DFT results

formula & case & functional & remark & ΔE$_{rxn}$ per molecule (vs uncoated surface + gas, negative if favourable) [eV] \\
\hline
bare (111)-oriented copper surface & ordered monolayer of the thiol C18H38S (R-SH → RS* + ½ H2, R = octadecyl), surface density 5.21 molecules per nm², 2 in each cell & r2SCAN+rVV10 on rev-vdW-DF2 geometries & not checked against measurements; without the metal adatoms that real thiolates bind & -2.86 \\